Computed values

(2×2)-O/Ru(0001) (0.25 ML, hcp hollow), P atom (in ClP; bonded to Cl, and to O and 2 Ru of the surface) of reacted PCl3 (split into ClP (on O and Ru) and 2 × Cl (on Ru)), coverage 0.99 per nm² by r²SCAN+rVV10 (remark: other products may be lower) → r(P-Cl) 2.04 Å, P(adsorbate)-O(surface) bond distance 1.56 Å, length of the shortest bond from phosphorus to surface ruthenium 2.29 Å, longest P–Ru bond length to the surface 2.30 Å, height above the topmost non-hydrogen atom of the adsorbate-free surface 0.6 Å